Computed values

- one adsorbed Ta atom on an Ir(100) substrate: r2SCAN+rVV10 shortest interatomic distance to Ir at the top of the lowest hopping barrier 2.30 Å, vertical distance above the clean surface's outermost atom at the saddle of the minimum-barrier hop 1.82 Å, Bader charge in the transition state (TS) of the easiest hop 1.16 e, absolute value of the Hirshfeld-projected spin moment on the adatom, easiest-hop TS 0.00 μB